Computed values

compound, space group, method, result
C3 Nb1 Si2, P6₃mc, LDA, cell volume per atom 11.3 Å³ per atom
C1 Mo1 V1, P2/m, PET-OMat-S (machine-learned potential), cell volume per atom 11.8 Å³ per atom
Ag1 Al1 O4 Si1, I4̄, SCAN, computed electronic band gap 2.61 eV
fluorite-type CrO₂, Fm3̄m, r2SCAN+SOC, largest atomic spin magnetic moment 2.290 Bohr magnetons; max. abs. orbital moment on a single atom 0.023 Bohr magnetons